Calculated properties

gallium copper indium oxide GaCu2InO4 in P-3m1 / GW (G0W0 from PBE) / theoretical band gap 1.45 eV
orthorhombic tridymite (O2Si) in C222_1, +1.5% uniaxial strain parallel to [100] / GGA-PBE / theoretical band gap 5.44 eV; vs expt.: unstrained O2Si (quartz, P3121): band gap = 9.0 eV (approximate)